amorphous InGaZnO4, O atom (bonded to 2 Ga and 1 Zn at 1.85 to 2.11 Å), defect-free, quenched sample 3 by r2SCAN meta-GGA (remark: such values missed their lab check; a learned potential made the glass) → NQCC C_Q for ¹⁷O 4.94 MHz, quadrupolar asymmetry parameter η$_Q$ 0.55